{"formula": "monoclinic hafnium dioxide", "sg": "P2₁/c, no. 14", "case": "Mg-Li pair (Mg_Hf–Liᵢ), net charge -1 e", "xc": "r²SCAN", "remark": "such values missed their lab check, which had only other elements", "initial-state Hf 4f binding-energy shift from the perfect crystal (one atom 3.1 Å from the defect's centre) [eV]": -0.30, "initial-state Hf 4f binding-energy shift from the perfect crystal (one atom 3.3 Å from the defect's centre) [eV]": -0.24, "initial-state Hf 4f binding-energy shift from the perfect crystal (one atom 3.5 Å from the defect's centre) [eV]": -0.13, "initial-state Hf 4f binding-energy shift from the perfect crystal (one atom 3.8 Å from the defect's centre) [eV]": -0.06, "initial-state Hf 4f binding-energy shift from the perfect crystal (one atom 4.1 Å from the defect's centre) [eV]": -0.35}